First-principles data

GaAl3BP5 (R3m), keeping the GaAl3BAs5 lattice by DFT-r2SCAN => calculated band gap 0.99 eV
La3CP (Cmcm) by DFT-r2SCAN => calculated band gap 0.00 eV
SrPtSn3 (I4mm) by DFT-r2SCAN => calculated band gap 0.00 eV
Hf3Ti2Se9Te (P3m1) by DFT-HSE06 => calculated band gap 0.00 eV
Zn4InGaO7 (P63/mmc) by DFT-HSE06 => calculated band gap 2.75 eV [experimental value: Zn4InGaO7 (amorphous): optical gap 2.85 eV (298 K, nominal target composition, film Zn content differs, Tauc plot)]
CaAuP (P63/mmc) by TM => calculated band gap 0.00 eV
Cu2CaGeSe4 (I-42m) by DFT-HSE06 => calculated band gap 1.78 eV
PdO2F2 (P-1), +2.4% (100) biaxial strain by DFT (LDA) => calculated band gap 0.86 eV
ordered Ti0.25Zr0.75SSe (P3m1) by HSE06+D3(BJ) => calculated band gap 0.23 eV
CCl2F2 (Fdd2), P = 3 GPa by HSE06+D3 => calculated band gap 7.50 eV
Ag5Se2Cl (C2/m), +0.8% (001) biaxial strain by r²SCAN0 => calculated band gap 2.53 eV
HfCoGe2 (P4/nmm) by DFT-HSE06 => calculated band gap 0.00 eV
Li3AgI4 (Pmm2) by DFT-HSE06 => calculated band gap 4.11 eV
C2H6Te6 (P21/c) by HSE06+D3(BJ) => calculated band gap 0.00 eV
Sn3PtSSe7 (Cm) by GW (G₀W₀@r²SCAN) => calculated band gap 1.13 eV
rhombohedral BaBiO3 by r²SCAN+D4 => calculated band gap 0.53 eV
HfCuSiP (P4/nmm) by GAM => calculated band gap 0.00 eV
Au9ZnGa2 (P4/mmm) by mTASK => calculated band gap 0.00 eV
NiAu3In (I4mm), at 20 GPa by DFT-PBEsol => calculated band gap 0.00 eV
MgCd2Zn4Te7 (R3m), P = 4 GPa by AK13 => calculated band gap 2.10 eV
Ba10N4SeS3 (P1) by GW (G₀W₀@r²SCAN) => calculated band gap 1.08 eV
CsMg2Cd2As3 (Pmmm) by DD-RSH-CAM => calculated band gap 1.32 eV
Co2Pd3Ni3 (Pm) by r²SCAN+rVV10 => calculated band gap 0.00 eV
NaBaHgBi (F-43m), +0.5% (111) biaxial strain by GW (G₀W₀@r²SCAN) => calculated band gap 1.22 eV
ordered Ge0.5Si0.5O2 (Fdd2), ε_[001] = +3%, uniaxial by vdW-DF-cx => calculated band gap 3.94 eV
TiPtSe3Te (Cm), P = 1.5 GPa by DFT-HSE06 => calculated band gap 0.00 eV
C (R-3m), sheared by +1.2% between the [1-100] and [11-20] axes by DFT-HSE06 => calculated band gap 0.00 eV [experimental value: unstrained C (diamond, Fd-3m): band gap 5.4 eV (298 K)]
Cl (Cmce) by RS-DDH => calculated band gap 6.03 eV
HfCrN (P4/nmm), -1% uniaxial strain along [001] by DFT-r2SCAN => calculated band gap 0.00 eV
Ni5PbAs (P4/mmm), on the lattice of Ni5GeAs by DFT-HSE06 => calculated band gap 0.00 eV
ZrFe2Sn (Fm-3m) by DFT-HSE06 => calculated band gap 1.71 eV
In2Ga2ZnCuO8 (Pm), ε_[010] = +1%, uniaxial by DFT-HSE06 => calculated band gap 1.94 eV